HISS gives a (0001)-oriented surface of tin ditelluride (#164) (5.7 Å film) (remark: doubtful) an electron affinity of 5.60 eV.

r2SCAN+D3(BJ) predicts that a sheet of ZrSn2S6 (P-31m) (3 layers) has an electron affinity of 5.84 eV.

LDA gives a (010)-oriented surface of Y2S2Se (#71) (10.7 Å film) an electron affinity of 4.23 eV.

PBEsol gives the (010) surface of Ca2ZrO4 (Pbam) (4.9 Å film) an electron affinity of 1.58 eV.

r2SCAN+D3(BJ)-ATM gives the (10-11) surface of SrAl2Ge2O8 (P-3) (11.9 Å film) an electron affinity of 3.57 eV.

r²SCAN gives a (11-20)-oriented surface of La2NiZnO6 (#148) (11.0 Å film) an electron affinity of 5.53 eV.

GAM gives a (110)-oriented surface of K2NaCrH6 (#225) (8.5 Å film) an electron affinity of 2.69 eV.

HSE06 predicts that a (11-20) film of SrHgO2 (about 12 Å thick, with Cd for the outermost Hg) has an electron affinity of 1.78 eV.

PBEsol gives a (11-20)-oriented surface of ordered In0.5Al0.5As (#156) (16.6 Å film) an electron affinity of 4.01 eV.

PBEsol gives a (100)-oriented surface of Lu4Hf3O12 (#2) (12.0 Å film) an electron affinity of 2.02 eV.

HISS gives a (100) slab of HgTlCl (about 9 Å thick (on the ordered crystal's own axes), with I for the outermost Cl) an electron affinity of 4.01 eV.

HISS+SOC predicts that the (100) surface of Pb4SnS3Se2 (Imm2) (8.4 Å film) has an electron affinity of 3.78 eV.

PBEsol gives the (11-20) surface of Li2HCl (R-3m) (15.0 Å film) an electron affinity of 1.77 eV.

r2SCAN+rVV10 gives a (010)-oriented surface of CaLaCuTe3 (#11) (8.6 Å film) an electron affinity of 3.21 eV.

optB88-vdW gives a (11-20)-oriented surface of SrPdF6 (#166) (10.9 Å film) an electron affinity of 6.71 eV.

optB88-vdW predicts that a (100)-oriented surface of ordered Na0.8Li0.2I (#71) (8.9 Å film) has an electron affinity of 2.09 eV.